DFT results

formula	symmetry	system	functional	remark	ΔEf [eV atom⁻¹]	experiment
Ag2H	P-3m1	-	DFT (PBEsol)	-	0.1	-
tetragonal Ca2TiMoO6 (calcium titanium molybdenum oxide)	I4/m, tetragonal	-	DFT (PBE)	-	-2.8	-
trigonal Ge2SbGaSe5	P3m1, trigonal	-	DFT (PBEsol)	doubtful: it includes the strain energy of another functional's geometry	-0.3	-
monoclinic Na4CuO3 (sodium copper oxide)	Cc, monoclinic	-	DFT (PBEsol)	-	-1.1	-
tetragonal SnMgS2 (tin magnesium sulfide)	I4mm, tetragonal	-	PBE+D3(BJ)	-	-0.9	-
CdCl2 (cadmium chloride)	-	2D sheet	PET-MAD-S 1.6 (machine-learned potential)	-	-1.4	-
orthorhombic PtCo3Si4 (platinum cobalt silicide)	Amm2, orthorhombic	-	r2SCAN meta-GGA	doubtful: it includes the strain energy of another functional's geometry	-0.4	-
TaMoS4	-	sheet	r2SCAN+rVV10	doubtful: it includes the strain energy of another functional's geometry	-1.1	-
hexagonal LiCaPb intermetallic	P-6m2, hexagonal	-	DFT (PBEsol)	-	-0.5	-
monoclinic PdAs6H12O4	C2/m, monoclinic	-	revTPSS	doubtful: it includes the strain energy of another functional's geometry	-0.1	-
MgTiSe3	P4mm	-	r2SCAN+D3(BJ)	-	-1.0	-
CdMg3O4	P3m1	-	DFT (PBEsol)	-	-2.3	-
trigonal CuSbPI	P3m1, trigonal	-	PBE+D3(BJ)	-	-0.1	-
tetragonal NaCa2Sb3O10	P4/mmm, tetragonal	-	DFT (PBE)	-	-1.7	-
YMn2Al3	P6/mmm	-	PET-OMat-S (machine-learned potential)	-	-0.3	-
rhombohedral Mg2SnGeO6	R3, rhombohedral	-	r2SCAN meta-GGA	doubtful: it includes the strain energy of another functional's geometry	-2.4	-
orthorhombic TiTaAl2 intermetallic	Pmmm, orthorhombic	-	PET-OMat-S (machine-learned potential)	-	-0.3	-
monoclinic SnPbSi (tin lead silicide)	Cm, monoclinic	-	DFT (PBE)	-	0.3	-
cubic PtZn2 intermetallic	Fm-3m, cubic	-	PET-MAD-S 1.6 (machine-learned potential)	-	-0.4	-
monoclinic Al2Cu intermetallic	C2/m, monoclinic	-	PET-MAD-S 1.6 (machine-learned potential)	-	-0.1	Al2Cu (θ, I4/mcm): formation enthalpy = -40.2 kJ/mol
trigonal VSnS2Se2	P3m1, trigonal	-	r2SCAN+rVV10	doubtful: it includes the strain energy of another functional's geometry	-0.7	-
tetragonal MnFe6Pd intermetallic	P4/mmm, tetragonal	-	MACE-MPA-0 (machine-learned potential)	-	0.1	-
monoclinic NaAgGeS3	P2_1, monoclinic	-	PET-MAD-S 1.6 (machine-learned potential)	-	-0.7	-
monoclinic Zn2SiGeAs4	Pc, monoclinic	-	MS2	doubtful: it includes the strain energy of another functional's geometry	-0.1	-